Zr5Zn (P4/mmm), (110) surface, 6.7 Å film by HSEsol (remark: doubtful: it includes the strain energy of another functional's geometry) => surface energy σ 1.7 J m⁻²
IrZrAs (P6̄2m) by PBEsol => theoretical energy gap 0.0 eV